DFT results

HSE gives the Ti-Al pair (Ti_Hf–Al_Zr) in ordered Hf0.5Zr0.5O2 in Pc, #7 (modeled as an ordered alloy) (remark: the host may rearrange around Al_Zr–Ti_Hf(+2); the host may rearrange around Al_Zr(+1)) a binding energy (positive if they attract) (Al_Zr(+1) + Ti_Hf(+1) → Al_Zr–Ti_Hf(+2)) of 0.14 eV. r²SCAN predicts that the Ge-C pair (Ge_In–C_O) in cubic diindium trioxide has a binding energy (positive if they attract) (C_O(+2) + Ge_In(+1) → C_O–Ge_In(+3)) of 0.95 eV. r²SCAN gives the Li-As pair (Li_Ga–As_N) in wurtzite gallium mononitride in P63mc, #186 (remark: As_N–Li_Ga can rearrange into a lower defect) a binding energy (positive if they attract) (As_N(+1) + Li_Ga(0) → As_N–Li_Ga(+1)) of 2.40 eV, a binding energy (positive if they attract) (As_N(0) + Li_Ga(0) → As_N–Li_Ga(0)) of 2.02 eV, a binding energy (positive if they attract) (As_N(0) + Li_Ga(-1) → As_N–Li_Ga(-1)) of 1.43 eV and a binding energy (positive if they attract) (As_N(0) + Li_Ga(-2) → As_N–Li_Ga(-2)) of 0.46 eV. HSE predicts that the Cu-S pair (Cu_i–S_O) in m-hafnium(IV) oxide (remark: S_O–Cu_i(+6) may not be converged; a level of S_O–Cu_i may be missing) has a binding energy (positive if they attract) (S_O(+4) + Cu_i(+2) → S_O–Cu_i(+6)) of -1.39 eV.